Computed values

According to DFT-PBEsol, CsRbK2Ca4Bi4 [I4mm] has an electron effective mass of 0.16 m_e.
At the HSE12s level, cubic Al2Pd [Fm-3m, cubic] (biaxial ε∥ = -1.5%, (110) plane) shows a N(E) within ~0.2 eV of EF of 0.326 states/eV per atom, a mean Fermi speed of 12.37 10⁵ m/s, a strain energy per atom of 4.898 meV atom⁻¹ and an average in-plane stress (σxx + σyy)/2 (tensile > 0) of -2.993 GPa.
At the DD-r2SCANH level, tetragonal ordered Ga0.8Al0.2P [I-4m2, tetragonal] (under 3 GPa) shows a calculated band-gap energy of 2.3 eV.
According to SevenNet-0 (machine-learned potential), Cs2USe4 [I4/mmm] has a ΔEf of -1.2 eV/atom.
According to DFT-PBEsol, orthorhombic scandium diboride [Cmcm, orthorhombic] has a N(E) within ~0.2 eV of EF of 0.501 states/eV per atom.
According to DFT-r2SCAN, monoclinic Pb2GeS4 [P21/m, monoclinic] has a ΔEf of -0.6 eV/atom.
According to DFT-PBEsol, tetragonal Ni2CoAlC [P4/mmm, tetragonal] has a speed of sound (shear waves, polycrystal) of 3.528 km/s and a Debye characteristic temperature from elastic data of 542.4 K.
At the optPBE-vdW level, tetragonal Au4Ti [I4/m, tetragonal] (biaxial ε∥ = -2%, (001) plane) shows a strain energy per atom of 4.164 meV atom⁻¹ and an average in-plane stress (σxx + σyy)/2 (tensile > 0) of -1.866 GPa.
At the DFT-r2SCAN level, HfZr3Sb2P2 [P3m1] (-1.5% biaxial strain in the (10-10) plane) shows a N(E) within ~0.2 eV of EF of 0.237 states/eV per atom, a strain energy per atom of 6.489 meV atom⁻¹ and an average in-plane stress (σxx + σyy)/2 (tensile > 0) of -3.354 GPa.
At the DFT (LDA) level, monoclinic ordered Ge0.75Si0.25 [P21/m, monoclinic] (biaxial ε∥ = +1%, (001) plane) shows a volume of 22 A^3/atom.
According to r2SCAN+rVV10, Al4InP2Sb3 [Imm2] (+1.5% uniaxial strain along [001]) has a calculated Eg (direct) of 1.038 eV.
According to DFT (LDA), orthorhombic Bi2InZr2Hf4 [Amm2, orthorhombic] has a N(E) within ~0.2 eV of EF of 0.369 states/eV per atom.
At the DFT-PBEsol level, tetragonal ordered Ta0.5Nb0.5Rh3 [P4/mmm, tetragonal] (biaxial ε∥ = -1.5%, (001) plane) shows a volume of 14 A^3/atom.
At the DFT-r2SCAN level, monoclinic Co2Fe3Mn2 [Cm, monoclinic] (shear strain of +1.8% between the [010] and [001] directions) (remark: doubtful) shows a strain energy per atom of 1.018 meV atom⁻¹ and a shear stress σs of 1.472 GPa.
According to DFT-PBEsol, tetragonal Bi2CuAgO2Se2 [P-4m2, tetragonal] has a ΔEf of -0.7 eV/atom.
At the SOGGA level, Ag2InCl5 [Cmcm] (remark: doubtful: it includes the strain energy of another functional's geometry) shows a ΔEf of -0.7 eV/atom.
According to MACE-MPA-0 (machine-learned potential), rhombohedral Al3AuNb2 [R-3m, rhombohedral] (remark: without LO-TO splitting) has a maximum zone-center phonon frequency (no LO-TO splitting) of 490 cm-1.
According to PBEsol0, triclinic C8H7ClO2Ru [P-1, triclinic] has a calculated Eg (direct) of 4.810 eV.
According to DFT-PBEsol, Al2PAs [Pmn21] (+2.4% uniaxial strain along [010]) has a length of lattice vector a of 3.906 angstrom, a b-axis length of 13.95 angstrom, a lattice parameter c of 6.431 angstrom, a calculated density of 3.031 g/cm³, an avg. NN distance rNN of 2.402 angstrom and a d_min(As–first shell) of 2.445 angstrom.
At the DFT-PBEsol level, BaHfSb2O8 [P-3m1] shows a Hill-averaged shear modulus GH of 23.66 GPa, a Young's modulus (Voigt–Reuss–Hill average) of 63.02 GPa, an elastic stiffness c11 of 119.8 GPa, an elastic stiffness c12 of 74.46 GPa and an elastic stiffness c13 of 25.78 GPa.
At the HSE06+D3 level, monoclinic C6H6S6 [P21/c, monoclinic] (under 3 GPa) shows a calculated Eg (direct) of 3.360 eV.
At the PBEsol+D3(BJ) level, monoclinic C7H5BrSe2 [P21, monoclinic] shows a calculated Eg (direct) of 1.276 eV.
At the HSE06+D3(BJ) level, triclinic C2H18CdN2O12S2 [P-1, triclinic] (under 1 GPa) shows a calculated band-gap energy of 6.8 eV.
At the r2SCAN+D3(BJ) level, triclinic As2TeSeBr2 [P1, triclinic] (remark: doubtful: it includes the strain energy of another functional's geometry) shows a ΔEf of -0.2 eV/atom.
According to DFT-PBEsol, yttrium ruthenate pyrochlore (biaxial ε∥ = -1%, (001) plane) (remark: doubtful) has a volume of 11 A^3/atom.
At the rev-vdW-DF2 level, monoclinic ZrSeTe [C2/m, monoclinic] shows a ΔEf of -1.1 eV/atom.
At the DFT-PBEsol level, tetragonal Ni3CoPtFe5 [P4mm, tetragonal] ((001)-plane biaxial strain: +1.6%, cell clamped out of plane) shows a net spin moment of 1.7 Bohr magnetons per atom.
At the DFT-r2SCAN level, tetragonal Ga2Ni2PdRh [P4mm, tetragonal] shows a calculated density of 9.771 g/cm³, an avg. NN distance rNN of 2.437 angstrom, a length of lattice vector a of 3.552 angstrom, a lattice parameter c of 6.278 angstrom and a mean distance between the gallium site and the 9 closest atoms of 2.490 angstrom.
At the SevenNet-l3i5 (machine-learned potential) level, Co3Ag2Cu2 [I4mm] shows an elastic stiffness c44 of 58.29 GPa, a ν (Hill average) of 0.355, an aggregate compressional wave velocity VP of 4.804 km/s, a speed of sound (shear waves, polycrystal) of 2.279 km/s and a Debye characteristic temperature from elastic data of 319.8 K.
According to DFT-HSE06, TiNi5 [C2/m] (remark: doubtful: it includes the strain energy of another functional's geometry) has an energy relative to the Cmmm phase of 14.69 meV atom⁻¹.
At the DFT-r2SCAN level, monoclinic NbTaK2O6 [Cm, monoclinic] ([001] axis strained uniaxially by +1%) (remark: doubtful: two programs disagree under PBEsol) shows a d_max from O to its first coordination shell of 2.153 angstrom.
At the DFT-HSE06 level, monoclinic Ni10Pd4CoFe [C2/m, monoclinic] ([010] axis strained uniaxially by -0.5%) shows a N(E) within ~0.4 eV of EF of 0.344 states/eV per atom, a spin polarisation near the Fermi level of -41.10 % and a largest single-site spin moment (m_max) of 3.304 Bohr magnetons.